DFT results

Q: What does r2SCAN+rVV10 give for (tert-butylimido)tris(dimethylamido)tantalum adsorbed on a full inhibitor layer of (dimethylamino)trimethylsilane (bound by SiMe3(NMe2) + H* → SiC3H9* + C2H7N; 0.7 per nm²) on methyl-terminated amorphous SiO$_{2}$ with residual OH (2.8 Si-CH$_{3}$ and 1.4 OH per nm²), a model of SiOCH (1.45 nm² cell) (remark: one patch of a glass that a learned potential made; the slab may have a lower form)?
A: The shortest distance from the molecule's H to the surface's Si is 2.94 angstrom, the height of the precursor Ta atom above the topmost heavy atom of the undisturbed layer is 0.3 angstrom and the total Bader charge of the adsorbed molecule is 0.02 e.